Simulation summary

Ir6NbTi5 (Immm, No. 71) was studied in r2SCAN meta-GGA, where its mean interband ε2 from 800 to 2500 nm equals 30.